{"formula": "Cl substituting for Al at the Σ11 (113)[1-10] symmetric tilt grain boundary in L12 Al3Sc", "case": "substituting on the most open Al site, one solute atom per 1.11 nm²", "xc": "DFT-r2SCAN", "remark": "not checked against measurements", "solute segregation energy, referenced to a substitutional site in bulk Al3Sc (negative values favour segregation) [eV]": -1.53}
{"formula": "Cu_Sc substitutional defect at the coincidence interface between Al3Sc(111) and O-terminated SiO2(0001) (α-quartz)", "case": "substituting for Sc 1.2 Å from the interface plane, one solute atom per 0.87 nm², matched at 3:4 surface cells, rotated by 30°, SiO2 strained by 1.7% and 1.7%", "xc": "DFT-r2SCAN", "remark": "not checked against measurements; an idealized interface, with no sites tried inside the SiO2; the partner has distorted; a lower structure may exist; the solute relaxes over 1 Å off that site", "solute segregation energy, referenced to a substitutional site in bulk Al3Sc (negative values favour segregation) [eV]": -0.75}